Computed values

Task: estimate the LDA result for Cd3Be2Te5 in Imm2, orthorhombic.
Answer: hole eff. mass (directional harmonic avg.) 0.219 m_e

Q: What does PBEsol+D3 give for PrAlH6 in R-3m, rhombohedral?
A: The maximum spin magnetic moment on a single atom is 2.122 μB.